CeCu2KP2 (No. 164) by r2SCAN → CIELAB lightness L* 67, CIELAB a* 2, b* value 4, metric chroma C*ab 4
Cu9MgY2 (No. 166) by r2SCAN → CIELAB lightness L* 83, CIELAB a* 2, b* value 6, metric chroma C*ab 7
Ir2Mg2Si (No. 71) by r2SCAN → CIELAB lightness L* 72, CIELAB a* 0.00, b* value 4, metric chroma C*ab 4
CeIr2Si (I41/amd) by r2SCAN → CIELAB lightness L* 79, CIELAB a* 0.00, b* value 0.00, metric chroma C*ab 0.00
Cu4Rh3Zr2 (No. 12) by r2SCAN → CIELAB lightness L* 78, CIELAB a* -2, b* value -3, metric chroma C*ab 4
Ge5Se6 (No. 12) by r2SCAN → CIELAB lightness L* 80, CIELAB a* -2, b* value 1, metric chroma C*ab 2
AuSn3 (No. 139) by r2SCAN → CIELAB lightness L* 94, CIELAB a* -1, b* value 0.00, metric chroma C*ab 1
Ag4In (No. 87) by r2SCAN → CIELAB lightness L* 88, CIELAB a* 4, b* value 4, metric chroma C*ab 5
Pd5Si (Cmcm) by r2SCAN → CIELAB lightness L* 82, CIELAB a* 1, b* value 5, metric chroma C*ab 5
AlPtYZn2 (No. 44) by r2SCAN → CIELAB lightness L* 80, CIELAB a* 11, b* value 9, metric chroma C*ab 14
AgGa2InSc4 (No. 166) by r2SCAN → CIELAB lightness L* 76, CIELAB a* 2, b* value 2, metric chroma C*ab 2
PdSi2Sr (No. 63) by r2SCAN → CIELAB lightness L* 70, CIELAB a* 6, b* value 8, metric chroma C*ab 10